monoclinic P21/c ZrO2 co-doped with Mg (3.12%) and Ta (6.25%) on the cation sublattice (zero pressure, one Zr29Ta2MgO64 SQS) was studied in r²SCAN+rVV10, where its mean net Bader charge of Ta equals 3.04 e, its mean net Bader charge of Zr equals 2.68 e, its mean net Bader charge of Mg equals 1.78 e and its mean net Bader charge of O equals -1.34 e.
Within B3LYP-D4/C-PCM, the first transition state for Si-O bond breaking in aqueous etching of SiO2 (cluster model Si(OH)F2-OSiH3, H2O attack assisted by NH3) (3 further explicit waters, etchant at 1 mol/L, associative path; at this point: Si-O forms and H transfer) is found to have a Si–O distance to the leaving group of 1.618 Å, an unsigned wavenumber of the imaginary mode of 159 cm^-1, a forming Si–O bond distance of 2.289 Å and an angle between the forming bond and the leaving-group bond of 83 degrees.
Within r²SCAN + T-matrix and Boltzmann transport, a molybdenum-on-aluminum substitution (Mo(Al)) in zinc-blende aluminum monophosphide (No. 216) (q = +1, 2S = 2, no scattering by free electrons or holes) (remark: this method missed its lab check on dopants that give free carriers; the defect's scattering is probably a little low; leaves out scattering by the defect's spin or reorientation) is found to have a lattice thermal conductivity at room temperature for a defect concentration of 1 × 10¹⁷ cm⁻³ of 105 W/m·K, a 300 K lattice thermal conductivity at a defect density of 1E18 cm-3 of 103 W/m·K, a lattice thermal conductivity at room temperature for a defect concentration of 1 × 10¹⁹ cm⁻³ of 87.9 W/m·K, a κ_L at room temperature with 1 × 10²⁰ defects/cm³ of 48.0 W/m·K and a κ_L at room temperature with 1 × 10²¹ defects/cm³ of 16.7 W/m·K.
Within LC-ωPBE-D3(BJ)/SMD//B3LYP-D4 with no outer waters and a literature proton hydration energy, the reaction [Hf(OH)4(H2O)2] + H2NSO3⁻ + H⁺ ⇌ [Hf(H2NSO3)(OH)3(H2O)2] + H2O in aqueous solution (ligand, in any protonation state: sulfamate) (remark: not checked against measurements, and ωB97M-V/SMD's mean absolute error on binding constants is 8.1 log units) is found to have a log K_eq at 25 °C of 7.8.
antipolar orthorhombic (Pbca) HfO2 with Y on 12.5% of the cation sites and Nb on 12.5% of the cation sites (stress-free, one quasi-random Hf24Y4Nb4O64 cell) was studied in PBEsol (remark: not checked against measurements), where its min(a_pc, b_pc, c_pc) equals 5.010 Å, its second-longest pseudocubic lattice parameter equals 5.069 Å and its largest of the three pseudocubic cell lengths equals 5.229 Å.
One CO molecule in SiOCN glass (H atomic fraction 11%, model stoichiometry Si40O40N18C10H14) (at one cell's bottleneck, in a ring of 11 Si, 1 C, 3 N and 7 O atoms, centred 2.24 Å from the nearest atom of the undisturbed glass, closest contact C to H 2.34 Å) was studied in r²SCAN on r²SCAN+rVV10 geometries (remark: not checked against measurements; the glass is a bond-switching model; for the intact gas, which may also react with the glass), where its E_TS − E_gas for permeation (TS: highest point of the easiest path through the glass, gas: free-gas reference state) equals 0.33 eV and its bottleneck energy of the easiest diffusion path through the glass, relative to the most stable site equals 0.47 eV.
Within rev-vdW-DF2//r²SCAN+rVV10, the reaction H(g) → H(surface) on initially bare Ru(0001), after adsorbing 4.0 H per nm² (0.76 nm² cell) (remark: r2SCAN+rVV10 missed its lab check) is found to have a mean ΔE_rxn from zero up to this coverage of -3.04 eV.
Within r²SCAN+rVV10, AlMe3 adsorbed on bare rutile GeO2(110) (molecular adsorption, coverage 0.93 nm⁻²) (remark: not checked against measurements; the gap nearly closes, so it's sensitive to the cell and method; depends on the slab's thickness; at best metastable, as a reacted form is lower in r2SCAN+rVV10) is found to have a ΔE_ads relative to ½ Al2(CH3)6(g) of -0.74 eV.
Within LC-ωPBE-D3(BJ)/SMD//B3LYP-D4, the aqueous cleavage of the Al-O bond of Al(OH)2(H2O)-OSi(OH)3 (a cluster model of a silicate of Al) by two HF (3 extra explicit H2O, [preassociated etchant] = 1 M, via initial coordination of the entering group to the metal) (remark: this method missed its lab check; includes the metal's uptake of water; the metal may hold too few waters; forms with a further bridge, which can be much lower, were left out) is found to have a reactant-complex free energy at 25 °C, referenced to the free reactants of -25.3 kJ/mol, a ΔG‡(TS1) vs. separated reactants (Al–F formation + H transfer, 25 °C) of 2.1 kJ/mol, a ΔG of the first intermediate (bond unbroken, new non-aqua ligand on the metal) vs. separated reactants at 25 °C of -61.5 kJ/mol, a ΔG of TS2 vs. separated reactants (Al–F formation, 25 °C) of -26.8 kJ/mol, a relative Gibbs energy ΔG of INT2 (bond uncleaved, incoming non-water group bound to the metal, 25 °C, separated reactants as zero) of -87.0 kJ/mol and a Gibbs free energy of TS3 (2 H transfers) relative to the separated reactants at 25 °C of -50.4 kJ/mol.
oxygen-vacancy–chlorine complex near the interface of an amorphous HfO2 film on amorphous In2O3 (depth in a-HfO2 = 2.0 Å, relative to interface 1) was studied in TASK (remark: one site in one model; includes a wider rearrangement of the stack; the same calculation in HSE06 missed its lab check), where its E_t − E_v (+3/+1), a-In2O3 equals 0.56 eV.
the gas-phase reaction Ti(NEt2)(OMe)3 → TiH(OMe)3 + EtN=CHMe was studied in transition-state theory on ωB97M(2)//PBE0-D3(BJ) (remark: not checked against measurements), where its log10 of the first-order rate coefficient at the high-pressure limit, in s⁻¹, at 200 °C equals -7.2, its log10 of the first-order rate coefficient at the high-pressure limit, in s⁻¹, at 300 °C equals -3.7 and its log10 of the first-order rate coefficient at the high-pressure limit, in s⁻¹, at 400 °C equals -1.2.
Within HSE06 on r²SCAN+rVV10 geometries, yttrium-doped wurtzite Al0.67Sc0.33N (12.5% of cation sites) (σ = 0, Al26Sc16Y6N48 SQS (one configuration), homogeneous P reversal, wurtzite → h-BN-like → inverted wurtzite) (remark: not checked against measurements) is found to have a barrier height for polarization switching of 90.0 meV per formula unit.
The model's only O atom bonded to one H and one Si in the amorphous SiO2 in a stack of SiO2 on Si0.75Ge0.25(110) biaxially strained to the Si lattice constant was studied in PBEsol on HSE06 geometries (remark: atoms' shifts narrowly missed their lab check; one small model of the interface), where its initial-state XPS shift of the O 1s line relative to its mean position within the amorphous SiO2 equals -0.26 eV.
nitrogen substituting for oxygen in amorphous InGaZnO4 with a low density of 5.53 g/cm³ (O site with Ga–O = 1.87 Å and In–O = 2.11, 2.24, 2.42 Å before defect formation) was studied in HSE06 (remark: a learned potential made the glass; not checked against measurements, and a related check on crystals missed; one site in one model), where its energy change on filling the oxygen vacancy from ½N2 (charge 0 before and -1 after, Fermi level at the conduction band edge, negative if favourable) equals 0.35 eV and its energy change on filling the oxygen vacancy from ½N2 (charge +2 before and -1 after, Fermi level at the conduction band edge, negative if favourable) equals 0.22 eV.
Within r²SCAN+rVV10, a surface O atom (bonded to 2 H and Hf; donating an H bond to F; 0.5 Å above the adsorbate-free surface's top heavy atom) beside reacted HF (split into F (on Hf) and H (on O)) on hydroxyl-covered monoclinic HfO2(-111) with OH densities of 2.3 nm⁻² (terminal) and 2.3 nm⁻² (bridging) (surface coverage 0.76 nm⁻²) (remark: other products may be lower) is found to have a shortest O–H bond of 0.97 Å, a largest bond length d(O–H) of 0.98 Å, an internuclear distance of the oxygen-hafnium bond of 2.27 Å and a H···F distance as donor D in D–H···F of 1.74 Å.
Within PBE0-D3(BJ)//ωB97X-D3(BJ), dissociative attachment (e + MoCl → Mo + Cl⁻, gas phase) (remark: not checked against measurements) is found to have a 0 K thermochemical threshold energy of 0.23 eV.
Within r2SCAN, an extra Li atom in amorphous sp²-bonded BN (charge +1, mean over cells' lowest sites) (remark: this method missed its lab check; the glass is a bond-switching model) is found to have a d_min(Li–X), X = any neighbouring atom of 2.00 Å.
Within HSE06, ScPt2In (Fm-3m) (r2SCAN structure) (remark: the lattice has imaginary phonons at 295 K in one or more functionals) is found to have a ρ₀λ figure of merit in the constant-mean-free-path approximation of 10.0 ×10⁻¹⁶ Ω m².
a substitutional Mg–Hf pair on Al sites at the 180° (11-20) domain wall of wurtzite AlN (armchair inversion DW, two-site defect carrying charge 0 at (0.333, 0.667, 0) and (-0.333, 0.333, -0.5) in the high-symmetry nonpolar cell, 1 per 107 Å² of DW, motion in the flat-wall approximation) was studied in r²SCAN on r²SCAN+rVV10 geometries (remark: not checked against measurements), where its maximum cumulative energy rise as the domain wall passes the defect, easier direction equals 2.083 eV, its maximum cumulative energy rise as the domain wall passes the defect, harder direction equals 2.125 eV and its DW migration barrier, defect-free, same wall area equals 2.048 eV.
Within DD-RSH-CAM, iron at an interstitial site (Fe(i)) in alpha-gallia (remark: this charge state isn't settled) is found to have a nearest-neighbour Fe–O distance, charge state +6 of 1.80 Å, a nearest-neighbour Fe–O distance, charge state +3 of 1.97 Å and a nearest-neighbour Fe–O distance, charge state +2 of 2.05 Å.
An O atom (bonded to 1 In and 2 Zn at 1.82 to 2.09 Å) in a-InGaZnO (In:Ga:Zn = 2:1:2) (quenched structure 2, no defects) was studied in r2SCAN (remark: such values missed their lab check; a learned potential made the glass), where its ¹⁷O quadrupolar coupling constant C_Q equals 5.24 MHz and its EFG tensor asymmetry equals 0.36.
Within HSE06 ΔSCF, an O atom (bonded to 1 H at 0.97 Å, 1 Si at 1.74 Å and 1 Al at 1.82 Å; bonded to the added H; 1.2 Å into the amorphous SiO2 from the interface) at interstitial H (charge +1; 1.9 Å into the amorphous SiO2 from the interface) in a stack of non-crystalline Al2O3 layer over a non-crystalline SiO2 underlayer (remark: atoms' shifts narrowly missed their lab check; one small model of the interface; includes this model's interface dipole) is found to have a ΔE_B(O 1s) referenced to the average line position inside the a-Al2O3 layer without the defect of 4.05 eV.
Within HSE06, a regular Si-Si bond with added 2 H near the interface of Si4O5N2 on Si(001) (depth in Si = 1.0 Å, relative to interface 1) (remark: one site in one model; this method missed its lab check) is found to have a (+2/0) charge transition level above the Si VBM of 0.01 eV.
Within r²SCAN+rVV10, Se adsorbed on free-standing single-layer GaSe (remark: such values missed their lab check) is found to have a (+1/+2) charge transition level above the VBM of -0.70 eV, a (+1/+2) charge transition level below the CBM of 3.29 eV and a CTL (+2/+1) w.r.t. vacuum of -6.78 eV.